crystal & case & functional & remark & result \\
\hline
Mg at the Rh(111)/α-quartz SiO$_{2}$(0001) coincidence interface with O-terminated SiO$_{2}$ & 0.81 nm² of interface per solute atom, surface cell ratio 13:4, relative rotation 13.9°, residual SiO$_{2}$ strain -1.5% / -1.5% & RPBE & the same calculation in r2SCAN missed its lab check; an idealized interface, with no sites tried inside the SiO2; a lower, rearranged form isn't counted; the fracture surfaces are metastable; the bare oxygen-rich face may have a lower form & Rice-Wang change in cleavage work per impurity atom (negative when embrittling), impurity left on the Rh side of the cleaved interface 1.71 eV \\
Mo_Si at the CoSi$_{2}$(111)/β-Si$_{3}$N$_{4}$(0001) coincidence interface (Si-terminated CoSi$_{2}$) & 0.49 nm² of interface per solute atom, surface cell ratio 4:1, relative rotation 0°, residual Si$_{3}$N$_{4}$ strain -1.2% / -1.2% & DFT (r2SCAN) & this method missed its lab check; an idealized interface, with no sites tried inside the Si3N4; depends on the coverage, as the cell is narrow; the fracture surfaces are metastable & Rice-Wang change in work of separation per solute atom, solute on the CoSi$_{2}$ fracture surface (negative if embrittling) -0.26 eV; change in work of separation per unit area, solute on the CoSi$_{2}$ fracture surface -0.09 J m-2 \\
Zn solute atom in the Σ7 (321)/[$\bar{1}$11] symmetric tilt GB in face-centred cubic Ir & A = 0.83 nm² per solute & RPBE & only its sign in r2SCAN was checked against measurements & Rice-Wang change in cleavage work per impurity atom (negative when embrittling), impurity at its minimum-energy site on either cleaved surface -1.32 eV \\
Pb at the coincidence-site interface joining Mo(001) to TiN(001) & 0.79 nm² of interface per solute atom, surface cell ratio 8:9, relative rotation 45°, residual TiN strain -0.7% / -0.7% & DFT (r2SCAN) & this method missed its lab check; an idealized interface, with no sites tried inside the TiN & Rice-Wang change in cleavage work per impurity atom (negative when embrittling), impurity left on the Mo side of the cleaved interface -2.35 eV; solute-induced change in work of separation, with the solute on the Mo side after fracture -0.47 J m-2 \\
Na at the Σ5 symmetric tilt grain boundary with [001] tilt axis and (210) GB plane in bcc Mo & A = 0.89 nm² per solute & RPBE & only its sign in r2SCAN was checked against measurements & Rice-Wang embrittlement energy per solute atom, signed negative for embrittlers and positive for cohesion enhancers, solute not redistributed after cleavage -1.92 eV \\
Mg substituting for Al at the Σ3 (111)[1-10] symmetric tilt grain boundary in CsCl-type NiAl & one solute atom per 0.57 nm² & RPBE & not checked against measurements; the fracture surfaces are metastable & Rice-Wang change in cleavage work per impurity atom (negative when embrittling), impurity at its minimum-energy site on either cleaved surface -0.66 eV \\
Zn_Al at the Σ3 (111)[1$\bar{1}$0] STGB in CsCl-type IrAl & A = 0.62 nm² per solute & DFT (r2SCAN) & not checked against measurements; the fracture surfaces are metastable & Rice-Wang change in cleavage work per impurity atom (negative when embrittling), impurity at its minimum-energy site on either cleaved surface 0.07 eV; solute-induced change in work of separation, with the solute at its most stable site on either fracture surface 0.02 J m-2; ΔE$_{seg}$,surf vs substitutional site in bulk IrAl, most stable site on either fracture surface, negative if bound 0.32 eV \\
Co segregant at the N-terminated Ir(111)/WC-type TaN(0001) coincidence interface & 1.02 nm² of interface per solute atom, surface cell ratio 16:13, relative rotation 13.9°, residual TaN strain 2.7% / 2.7% & DFT (PBEsol) & the same calculation in r2SCAN missed its lab check; an idealized interface, with no sites tried inside the TaN; the fracture surfaces are metastable & Rice-Wang change in work of separation per solute atom, solute on the TaN fracture surface (negative if embrittling) 0.66 eV \\
Zr at the Al Σ3 (112)[1$\bar{1}$0] symmetric tilt GB (fcc) & A = 0.78 nm² per solute & RPBE & only its sign in r2SCAN was checked against measurements; may depend on the cell's size & Rice-Wang embrittlement energy per solute atom, signed negative for embrittlers and positive for cohesion enhancers, solute not redistributed after cleavage 0.85 eV \\
Mn substituting for Al at the coincidence interface of Al$_{3}$Sc(111) with Si-terminated 3C-SiC(111) & 1.16 nm² of interface per solute atom, surface cell ratio 4:13, relative rotation 13.9°, residual SiC strain 4.1% / 4.1% & DFT (PBEsol) & the same calculation in r2SCAN missed its lab check; an idealized interface, with no sites tried inside the SiC; the conductor would break within itself first & Rice-Wang change in work of separation per solute atom, solute on the Al$_{3}$Sc fracture surface (negative if embrittling) 0.63 eV \\
Ni segregated to the coincidence interface between Mo(110) and N-terminated wurtzite AlN(000$\bar{1}$) & 0.84 nm² of interface per solute atom, surface cell ratio 6:5, relative rotation 19.5°, residual AlN strain 1.4% / -0.6% & DFT (r2SCAN) & this method missed its lab check; an idealized interface, with no sites tried inside the AlN & Rice-Wang change in cleavage work per impurity atom (negative when embrittling), impurity left on the Mo side of the cleaved interface 0.20 eV; solute-induced change in work of separation, with the solute on the Mo side after fracture 0.04 J m-2 \\
Mo at the Cu Σ3 (112)[1$\bar{1}$0] symmetric tilt GB (fcc) & A = 0.63 nm² per solute & DFT (PBEsol) & only its sign in r2SCAN was checked against measurements & Rice-Wang change in cleavage work per impurity atom (negative when embrittling), impurity at its minimum-energy site on either cleaved surface 0.15 eV \\
Nb at the coincidence-site interface formed by Ru(0001) and low (α) quartz SiO$_{2}$(0001) with O termination & 0.82 nm² of interface per solute atom, surface cell ratio 13:4, relative rotation 13.9°, residual SiO$_{2}$ strain -0.9% / -0.9% & DFT (PBEsol) & the same calculation in r2SCAN missed its lab check; an idealized interface, with no sites tried inside the SiO2; may depend strongly on the coverage; the fracture surfaces are metastable; the bare oxygen-rich face may have a lower form & Rice-Wang change in cleavage work per impurity atom (negative when embrittling), impurity left on the Ru side of the cleaved interface 1.80 eV \\
Ni replacing Al at the coincidence-site interface joining the (111) face of Al$_{3}$Sc to a graphene bilayer & a single solute atom per 0.87 nm², 3:16 in-plane cell ratio, misoriented by 30°, graphene strained 1.8%/1.8% & rev-vdW-DF2 & the same calculation in r2SCAN missed its lab check; an idealized interface, with no sites tried inside the graphene & Rice-Wang change in work of separation per solute atom, solute on the Al$_{3}$Sc fracture surface (negative if embrittling) 0.03 eV \\
Co at the coincidence interface of Mo(110) with β-Si3N4(0001) & one solute atom per 1.05 nm², matched at 15:2 surface cells, rotated by 19.5°, Si3N4 strained by 3.6% and 1.5% & RPBE & the same calculation in r2SCAN missed its lab check; an idealized interface, with no sites tried inside the Si3N4; the fracture surfaces are metastable; the parted face has a broken bond, near which the guest sits; includes a transfer of charge that parted faces wouldn't have & Rice-Wang change in work of separation per solute atom, solute on the Si$_{3}$N$_{4}$ fracture surface (negative if embrittling) 0.13 eV \\
O at the Σ5 (210)[001] symmetric tilt grain boundary in fcc Au & one solute atom per 0.76 nm² & RPBE & only its sign in r2SCAN was checked against measurements & Rice-Wang change in cleavage work per impurity atom (negative when embrittling), impurity at its minimum-energy site on either cleaved surface -0.83 eV \\
W at the coincidence interface of Rh(111) with bcc Ta(110) & 1 solute per 0.75 nm², 6:5 surface unit cell match, twist angle 19.5°, Ta strain -0.4% and -2.4% & DFT (PBEsol) & the same calculation in r2SCAN missed its lab check; an idealized interface, with no sites tried inside the Ta; the conductor would break within itself first & Rice-Wang change in cleavage work per impurity atom (negative when embrittling), impurity left on the Rh side of the cleaved interface -0.47 eV \\
Br at the coincidence interface of Cu(111) with N-terminated TiN(111) & one solute atom per 0.66 nm², matched at 4:3 surface cells, rotated by 30°, TiN strained by -2.4% and -2.4% & DFT (PBEsol) & the same calculation in r2SCAN missed its lab check; an idealized interface, with no sites tried inside the TiN & Rice-Wang change in cleavage work per impurity atom (negative when embrittling), impurity left on the Cu side of the cleaved interface -3.89 eV \\
B impurity at the bcc-W Σ19(116)[1$\bar{1}$0] STGB & A = 0.62 nm² per solute & DFT (r2SCAN) & only its sign was checked against measurements & Rice-Wang embrittlement energy per solute atom, signed negative for embrittlers and positive for cohesion enhancers, solute not redistributed after cleavage 0.34 eV; change in work of separation per area, solute retained at the site exposed by cleavage 0.09 J m-2 \\
Ge on the Cu site at the (101)[010] symmetric tilt grain boundary in θ-CuAl$_{2}$ & A = 0.92 nm² per solute & RPBE & not checked against measurements; a lower structure of the clean boundary exists & Rice-Wang change in cleavage work per impurity atom (negative when embrittling), impurity at its minimum-energy site on either cleaved surface -0.87 eV \\
fluorine at the Σ7 (0001) twist grain boundary in hexagonal close-packed ruthenium & A = 1.33 nm² per solute & RPBE & only its sign in r2SCAN was checked against measurements & Rice-Wang embrittlement energy per solute atom, signed negative for embrittlers and positive for cohesion enhancers, solute not redistributed after cleavage -2.31 eV \\
Ga at the Mo(110)/α-quartz SiO$_{2}$(0001) coincidence interface with O-terminated SiO$_{2}$ & 1.19 nm² of interface per solute atom, surface cell ratio 17:6, relative rotation 4.7°, residual SiO$_{2}$ strain -0.9% / -4.3% & DFT (r2SCAN) & this method missed its lab check; an idealized interface, with no sites tried inside the SiO2; the partner has distorted; the conductor would break within itself first; the fracture surfaces are metastable; the bare oxygen-rich face may have a lower form & Rice-Wang change in cleavage work per impurity atom (negative when embrittling), impurity left on the Mo side of the cleaved interface -2.08 eV; solute-induced change in work of separation, with the solute on the Mo side after fracture -0.28 J m-2 \\
Mo at the Ir(111)/α-Al$_{2}$O$_{3}$(0001) coincidence interface with Al-terminated α-Al$_{2}$O$_{3}$ & 0.77 nm² of interface per solute atom, surface cell ratio 3:1, relative rotation 30°, residual Al$_{2}$O$_{3}$ strain -1.1% / -1.1% & RPBE & the same calculation in r2SCAN missed its lab check; an idealized interface, with no sites tried inside the Al2O3; the cell's two interfaces act on each other across the thin layer & Rice-Wang change in cleavage work per impurity atom (negative when embrittling), impurity left on the Ir side of the cleaved interface 0.04 eV \\
W at the coincidence interface of Ru(0001) with β-Si$_{3}$N$_{4}$(0001) & 1.58 nm² of interface per solute atom, surface cell ratio 25:3, relative rotation 30°, residual Si$_{3}$N$_{4}$ strain 2.6% / 2.6% & DFT (r2SCAN) & this method missed its lab check; an idealized interface, with no sites tried inside the Si3N4; the fracture surfaces are metastable; includes a transfer of charge that parted faces wouldn't have & Rice-Wang change in work of separation per solute atom, solute on the Si$_{3}$N$_{4}$ fracture surface (negative if embrittling) 2.47 eV; change in work of separation per unit area, solute on the Si$_{3}$N$_{4}$ fracture surface 0.25 J m-2 \\
Sn substituting for Cu at the coincidence interface of Al-terminated θ-CuAl2(001) with two sheets of graphene & one solute atom per 1.08 nm², matched at 3:20 surface cells, rotated by 15°, graphene strained by 3.5% and -0.4% & RPBE+D4 & the same calculation in r2SCAN missed its lab check; an idealized interface, with no sites tried inside the graphene; its dispersion energy is unsure; its electronic state is unsure & Rice-Wang change in work of separation per solute atom, solute on the CuAl$_{2}$ fracture surface (negative if embrittling) -0.27 eV \\
Na at the Cu/β-Si$_{3}$N$_{4}$ coincidence phase boundary, (111) plane of Cu against (0001) plane of β-Si$_{3}$N$_{4}$ & 0.50 nm² of interface per solute atom, surface cell ratio 9:1, relative rotation 0°, residual Si$_{3}$N$_{4}$ strain -0.3% / -0.3% & RPBE & the same calculation in r2SCAN missed its lab check; an idealized interface, with no sites tried inside the Si3N4; the conductor would break within itself first; the fracture surfaces are metastable & Rice-Wang change in cleavage work per impurity atom (negative when embrittling), impurity left on the Cu side of the cleaved interface -1.13 eV \\
P segregated to the coincidence interface between Ru(0001) and N-terminated wurtzite AlN(000$\bar{1}$) & 0.76 nm² of interface per solute atom, surface cell ratio 4:3, relative rotation 30°, residual AlN strain 0.5% / 0.5% & RPBE & the same calculation in r2SCAN missed its lab check; an idealized interface, with no sites tried inside the AlN; includes a transfer of charge that parted faces wouldn't have & Rice-Wang change in work of separation per solute atom, solute on the AlN fracture surface (negative if embrittling) -1.68 eV \\